Calculated properties

Within harmonic transition-state theory on r²SCAN+rVV10//rev-vdW-DF2, the reaction HF* → F* + H* on Mo(110) precovered with 7.1 F per nm² (1.12 nm² cell) (remark: the same calculation in rev-vdW-DF2 missed its lab check on clean surfaces' barriers; any barrier to entering the layer is left out) is found to have a log10 γ (reaction probability per gas-phase collision with the surface, no blocking by the layer, 300 °C) of -1.5.
Within harmonic transition-state theory on rev-vdW-DF2, the reaction Ru(C6H6)(chd)* → Ru(chd)* + C6H6* on Ru(0001) precovered with 7.5 O per nm² (1.59 nm² cell, chd: 1,3-cyclohexadiene) (remark: this method missed its lab check on clean surfaces' barriers; any barrier to entering the layer is left out; DFT didn't follow the whole path; the saddle is mainly another motion than the bond's breaking; may be too fast, as any rise to the separated fragments isn't counted) is found to have a log10 γ (reaction probability per gas-phase collision with the surface, no blocking by the layer, 300 °C) of -3.3.